Task: estimate the r²SCAN result for Pd4ZrHf2As4 (Pm).
Answer: closest Pd–As contact distance 2.47 Å, closest Hf–As contact distance 2.63 Å and closest Zr–As contact distance 2.77 Å